S$_{8}$Se$_{2}$TaW$_{4}$ in Cm, sheet, 2-layer by HSE06+D3(BJ) => electronic DOS in a window of about ±0.2 eV centered on the Fermi energy 0.181 states/eV per atom
MgScIrNi in F-43m, (110) surface, 6.6 Å film by r²SCAN => electronic DOS in a window of about ±0.2 eV centered on the Fermi energy 0.490 states/eV per atom
Hf2MoSi2 in P4/mbm by r²SCAN => electronic DOS in a window of about ±0.2 eV centered on the Fermi energy 0.291 states/eV per atom
AgCaPdSi$_{2}$, (100) film, film thickness ~10 Å by r²SCAN => electronic DOS in a window of about ±0.2 eV centered on the Fermi energy 0.474 states/eV per atom
Al$_{3}$Rh$_{2}$Ti in P4/mmm, (110)-oriented surface, film 6.2 angstroms in thickness by SOGGA => electronic DOS in a window of about ±0.2 eV centered on the Fermi energy 0.805 states/eV per atom
Mn2TiS4 in C2/m, (110) surface, 9.4 Å film by r²SCAN => electronic DOS in a window of about ±0.2 eV centered on the Fermi energy 0.430 states/eV per atom, spin polarisation in the vicinity of the Fermi level 30.19 %, maximum spin magnetic moment on a single atom 3.875 Bohr magnetons
Mn$_{2}$SiTa in Fm-3m, (110)-oriented surface, film 8.2 angstroms in thickness by PBEsol => electronic DOS in a window of about ±0.2 eV centered on the Fermi energy 0.725 states/eV per atom, spin polarisation in the vicinity of the Fermi level -24.37 %, maximum spin magnetic moment on a single atom 1.774 Bohr magnetons
CdZr in P4/nmm, (110)-oriented surface, film 4.3 angstroms in thickness by PBEsol => electronic DOS in a window of about ±0.2 eV centered on the Fermi energy 1.060 states/eV per atom
RhPtCu4 in P4/mmm, (110) surface, 7.7 Å film by PBEsol => electronic DOS in a window of about ±0.2 eV centered on the Fermi energy 0.916 states/eV per atom
MoNi$_{4}$ in I4/m, (100)-oriented surface, film 11.3 angstroms in thickness by r²SCAN => electronic DOS in a window of about ±0.2 eV centered on the Fermi energy 0.896 states/eV per atom
BaSr2Cu in R-3m, (11-20) surface, 10.9 Å film by HSE06 => electronic DOS in a window of about ±0.2 eV centered on the Fermi energy 1.116 states/eV per atom
InMgZr$_{2}$ in I4/mmm by r²SCAN => electronic DOS in a window of about ±0.2 eV centered on the Fermi energy 0.852 states/eV per atom, mean Fermi velocity ⟨v$_{F}$⟩ 3.868 10⁵ m/s
V5Cr4Zn in P4/mmm by r2SCAN+rVV10 => electronic DOS in a window of about ±0.2 eV centered on the Fermi energy 0.832 states/eV per atom
AgAl$_{2}$Au$_{2}$Ca in P-3m1, (11-20)-oriented surface, film 6.6 angstroms in thickness by PBEsol => electronic DOS in a window of about ±0.2 eV centered on the Fermi energy 0.528 states/eV per atom
GeZr$_{2}$ in P4/nmm by PBEsol => electronic DOS in a window of about ±0.2 eV centered on the Fermi energy 0.612 states/eV per atom, G$_{VRH}$ 62.13 GPa, E$_{Hill}$ 159.9 GPa, second-order elastic constant C$_{11}$ 167.9 GPa, second-order elastic constant C$_{12}$ 119.2 GPa, second-order elastic constant C$_{13}$ 69.79 GPa
GeSi$_{5}$VW$_{2}$ in I4mm, (110)-oriented surface, film 4.5 angstroms in thickness by PBEsol => electronic DOS in a window of about ±0.2 eV centered on the Fermi energy 0.695 states/eV per atom